optB86b-vdW predicts that CaMgRh2N2 (P4/mmm, No. 123) (remark: doubtful: the cell and its end members may not have kept one structure) has a CaRhN–MgRhN mixing energy (P4/mmm endmembers as reference) of 85.89 meV/atom.